Computed values

crystal & symmetry & method & exfoliation energy [meV/Å²] \\
\hline
YOCl & R$\bar{3}$m, #166 & vdW-DF3-opt2 & 13.3 \\